When BiRhO3 (R3c) is calculated with r²SCAN, the average Bader volume of Bi is 17.0 Å3, the average Bader volume of Rh is 12.0 Å3 and the average Bader volume of O is 11.0 Å3.
When orthorhombic CaLa2N2 (Immm) is calculated with r²SCAN, the average Bader volume of Ca is 15.9 Å3, the average Bader volume of La is 26.0 Å3 and the average Bader volume of N is 18.6 Å3.
We ran r²SCAN on cubic NbFe2 (Fd-3m) and found that its average Bader volume of Nb is 15.1 Å3 and its average Bader volume of Fe is 13.0 Å3.
When orthorhombic triiron nitride (C2221) is calculated with r²SCAN, the average Bader volume of Fe is 11.0 Å3 and the average Bader volume of N is 8.9 Å3.